We ran PBEsol on ZnMgSeTe (space group R3m) and found that its electron band mass is 0.13 m_e.
We ran r2SCAN on CdBe2S2Se (space group Imm2) (-1.6% uniaxial strain along [100]) and found that its static dielectric constant is 8.8.
We ran LDA on zinc-blende CdTe (space group F-43m) (+0.8% uniaxial strain along [110]) and found that its E_strain is 0.263 meV atom⁻¹ and its axial stress under uniaxial loading (tensile positive) is 0.334 GPa.
We ran PBEsol on Ga₂SiSe (space group I4̄2d) (-1% (100) biaxial strain) (remark: doubtful) and found that its mean electronic dielectric constant ε_∞ is 13.17 and its direction-averaged n(0) is 3.629.